Simulation summary

cubic CaCu4Ag [F-43m, No. 216] was studied in r2SCAN, where its cell volume per atom equals 15.0 Å^3/atom.

orthorhombic CrPO4 (chromic phosphate) [Pnma, No. 62] was studied in r2SCAN+U, where its Cr 3d electron count per atom (filled states) equals 4.0, its chromium 3d band centre (filled states only, valence band top at zero) equals -2.47 eV, its P 3p electron count per atom (filled states) equals 1.0, its phosphorus 3p band centre (filled states only, valence band top at zero) equals -6.05 eV, its O 2p electron count per atom (filled states) equals 5.0 and its oxygen 2p band centre (filled states only, valence band top at zero) equals -3.89 eV.

trigonal BaInSn [P3m1, No. 156] was studied in r2SCAN, where its In quadrupolar coupling magnitude equals 28.6 MHz, its position of the highest-frequency peak in the indium NQR spectrum equals 4.77 MHz, its electric field gradient Vzz at Sn equals -2.50 ×10²¹ V/m² and its asymmetry parameter of the electric field gradient at Sn equals 0.00.

CoRh2Ir [I-4m2] was studied in r2SCAN, where its Bader volume averaged over Co sites equals 9.8 Å³, its Bader volume averaged over Rh sites equals 13.8 Å³ and its Bader volume averaged over Ir sites equals 15.9 Å³.